Computed values

## non-crystalline In-Zn oxide of metal composition In:Zn = 5:1, In atom (bonded to 5 O; 3.51 Å from the defect) at interstitial H (charge +1; as a hydroxyl; nearest metals Zn at 2.5 Å, In at 2.6 Å, In at 2.6 Å, In at 3.0 Å and Zn at 3.2 Å)
LAK on r2SCAN geometries results
remark: such values missed their lab check, which had only other elements; a learned potential made the glass
¹¹⁵In C_Q: 115 MHz

## W (#229), substitutional Cr on the W site at the 1/2⟨111⟩ 71° mixed dislocation, b = 1/2⟨111⟩, ξ ∥ ⟨111⟩, (110) glide plane, defect repeated periodically every 8.2 Å along the line
RPBE on PBEsol geometries results
remark: the same calculation in r2SCAN missed its lab check
defect–dislocation binding energy, positive for attraction: 0.85 eV

## F_O in amorphous In-Zn oxide (In:Zn = 1:5)
DD-PBE0 results
remark: a learned potential made the glass; not checked against measurements; the sites that gave a value needn't be typical
site-to-site standard deviation of the oxygen vacancy filling energy (from ½F2, charge 0 → +1, E_F at the conduction band minimum): 0.34 eV

## amorphous In-Zn oxide (In:Zn = 2:1), O atom (of a hydroxyl; neighbours Zn at 2.01 Å (which has 5 O), Zn at 2.15 Å (5 O), In at 2.19 Å (6 O); H at 0.965 Å; 0.96 Å from the defect) at interstitial H (charge -1; as a hydroxyl; nearest metals Zn at 2.4 Å, In at 2.5 Å, Zn at 2.8 Å, Zn at 2.8 Å and Zn at 2.9 Å)
HSE06 on r2SCAN geometries results
remark: such values missed their lab check; a learned potential made the glass; it may ionize in a larger cell; metals trap two of the electrons, and in HSE06 such forms are almost never as stable as charge +1; includes a lasting rearrangement of the glass
¹⁷O quadrupole coupling constant (C_Q): -7.49 MHz
asymmetry η_Q of the quadrupole coupling tensor: 0.47

## a-In–Ga–Zn–O with cation ratio In:Ga:Zn = 2:1:2, O atom (bonded to 2 In and 1 Ga; 3.22 Å from the defect) at an O vacancy (charge 0; the missing O was bonded to 1 In, 1 Ga and 1 Zn; nearest metals Ga at 1.6 Å, In at 1.6 Å, Zn at 2.0 Å, In at 3.3 Å and Zn at 3.4 Å)
HSE06 on r2SCAN geometries results
remark: such values missed their lab check; a learned potential made the glass
¹⁷O quadrupole coupling constant (C_Q): 5.03 MHz

## H atom on Ni-terminated δ-Ni2Si(100) with axes b < a < c and a precoverage of 13.4 Si atoms nm⁻², lateral cell area: 1.05 nm²
optB88-vdW//rev-vdW-DF2 results
remark: the same calculation in rev-vdW-DF2 missed its lab check on clean surfaces; the surface itself rearranges
formation energy w.r.t. H2 gas: -0.63 eV
adsorption energy difference from the bare surface (positive if weaker): -0.42 eV

## polar orthorhombic (Pca21) HfO2 with Sr on 6.25% of the cation sites and Mo on 6.25% of the cation sites, stress-free, one quasi-random Hf28Sr2Mo2O64 cell, uniform polarization reversal with oxygen crossing the cation planes, through Pbcm
PBEsol results
remark: not checked against measurements
polarisation switching barrier: 138.1 meV per formula unit
energy difference between the reversed and initial states at fixed dopant positions: 3.2 meV per formula unit
half the switched polarization along c: 68.6 μC/cm2

## hydroxylated monoclinic HfO2(001), with 7.6 bridging OH per nm², reaction O-AlEt2* + H2O → O-AlEt(OH)* + C2H6 (co-reactant's ligand exchange; following O-H* + AlEt3 → O-AlEt2* + C2H6; the grafted Al is bonded to two O of the surface), 1.06 nm² cell
rev-vdW-DF2//r2SCAN+rVV10 results
remark: r2SCAN+rVV10 missed its lab check on barriers; the barrier may be largely the molecule's release from another site
activation energy E_a measured from the adsorbed state: 0.68 eV
energy of the transition state with respect to the infinitely separated reactants: -0.22 eV
reverse barrier height measured from the adsorbed product state: 2.29 eV

## wurtzite AlN (P63mc), Ag on Al's site, charge +1, 3 unpaired electrons
r2SCAN results
smallest eigenvalue of the on-site force-constant matrix of Ag: 10.3 eV/Å²
middle eigenvalue of the on-site force-constant matrix of Ag: 10.5 eV/Å²
maximum principal value of the onsite force-constant tensor Φ_ii of the silver atom: 10.5 eV/Å²

## ZrSi2 (#63), iridium diffusion by exchange with a vacancy, replacing Si, paired with a vacancy on the Si sublattice, axis lengths c < a < b, element-rich limits from the pure elements or spontaneous vacancy formation, ignoring other compounds
PBEsol on r2SCAN geometries results
remark: the same calculation in r2SCAN missed its lab check; diffusion in real samples may be far faster
Q with thermal equilibrium vacancies (Zr-rich limit): 1.88 eV
Q with thermal equilibrium vacancies (Si-rich limit): 3.02 eV

## interstitial-type N defect near the boundary of non-crystalline HfO2 on non-crystalline InGaZn4O7, 0.6 Å into the amorphous HfO2 from interface 2, bonded to 3 O at charge +5, bonded to 1 Hf + 1 In + 1 O + 1 Zn at charge -1
HSE06 results
remark: one site in one model; includes a wider rearrangement of the stack; not converged with the cell's size; its depth differs with its charge; this method missed its lab check; includes rebonding
ε_vert(+2→+3) − E_VBM(a-InGaZn4O7): 0.30 eV
lattice relaxation energy following the vertical +2 → +3 transition: 1.83 eV
ΔQ between the relaxed geometries of charge states +3 and +2: 15.0 amu^½ Å

## Bi adatom on Pd(111)
RPBE results
remark: the same calculation in r2SCAN+rVV10 missed its lab check on barriers; the slab's magnetism may be an artefact
lowest hopping diffusion barrier: 0.104 eV

## ZrCp(NMe2)3 adsorbed on bare TiN(111), ending in Ti, coverage 0.68 per nm², reacted: split into ZrC11H21N3 (on Ti) and 2 × H (on Ti), 3 C-H bonds opened and 1 Zr-H bond formed
rev-vdW-DF2 results
remark: the same calculation in r2SCAN+rVV10 missed its lab check; other products may be lower
reactive adsorption energy from the gas (negative if exothermic): -7.31 eV

## non-crystalline Ga-Zn oxide of metal composition Ga:Zn = 1:5, Zn atom (neighbours O at 1.95, 1.96 and 1.98 Å; nearest metal Zn at 2.70 Å; 2.43 Å from the defect) at an O vacancy holding one H (charge 0; as H on metal; the missing O was bonded to 4 Zn; nearest metals Zn at 1.8 Å, Zn at 1.9 Å, Zn at 2.1 Å, Zn at 2.4 Å and Zn at 3.6 Å)
LAK on r2SCAN geometries results
remark: not checked against measurements; a learned potential made the glass; the isotropic part lacks core polarization; this form is never the stable one in HSE06
⁶⁷Zn isotropic hf coupling: 118 MHz
⁶⁷Zn hyperfine principal value (smallest in magnitude): 107 MHz
⁶⁷Zn hyperfine principal value (intermediate in magnitude): 111 MHz
largest-magnitude principal value of the ⁶⁷Zn hyperfine tensor: 137 MHz

## monoclinic ZrO2 (P21/c), Ca on Zr's site next to a vacancy of O, charge +1, spin 1/2, on the O site with 3 Zr at a mean 2.09 Å, about C1 symmetry, nucleus: Zr with 7 O at 2.03 to 2.27 Å, 2.15 Å from the atom with the most spin
r2SCAN on HSE06 geometries results
remark: this charge is never the stable one; the isotropic part is numerically unsure by about 3 MHz; the isotropic part lacks core polarization; in a test radical the isotropic part was over 25% off the all-electron value
isotropic hyperfine parameter a for zirconium-91: 9.48 MHz

## aqueous [Fe(C3H4N2)2(OH)(H2O)3]²⁺, octahedral, sextet, ligand bound by 2 ring N, protonated at ring N ×2; ligand, in any protonation state: imidazole
ωB97M-V/SMD//B3LYP-D4 with 12 explicit outer waters results
net IAO charge on the outer-sphere waters: 0.45 e